Computed values

The (001) surface of Sr23MgSn4O32 (space group Cmmm) was studied in r2SCAN meta-GGA, where its surface energy equals 0.60 J/m². the Ca₃Pd₂(10-10) surface (space group R-3) was studied in DFT (PBEsol), where its surface energy equals 0.77 J/m². Within r2SCAN+rVV10, the (211) surface of MgIn2SnAs4 (space group I-42m) is found to have a surface energy of 0.82 J/m². Within r2SCAN meta-GGA, the ZnTiN₂(210) surface (space group Pna2₁) (remark: may be polar) is found to have a surface energy of 1.86 J/m². The (110) surface of NdMgNi4H4 (space group Pmn21) was studied in r2SCAN meta-GGA, where its surface energy equals 1.10 J/m². Within r2SCAN+rVV10, the (001) surface of AuW7Se16 (space group Cm) is found to have a surface energy of 0.19 J/m². The (112) surface of NbSi (space group Cmcm) was studied in r2SCAN meta-GGA, where its surface energy equals 1.78 J/m². the HfZrCuSi₄(131) surface (space group Cmcm) was studied in r2SCAN meta-GGA, where its surface energy equals 1.82 J/m². Within r2SCAN+rVV10, the rock-salt SmBi(100) surface is found to have a surface energy of 0.69 J/m². Within r2SCAN meta-GGA, the (130) surface of MgZn4S5 (space group I-4) is found to have a surface energy of 0.69 J/m². the triclinic BiTaO₄(1-10) surface was studied in r2SCAN+rVV10, where its surface energy equals 0.99 J/m². The (110) surface of Ti2MoGe6 (space group C222) was studied in r2SCAN meta-GGA, where its surface energy equals 1.49 J/m².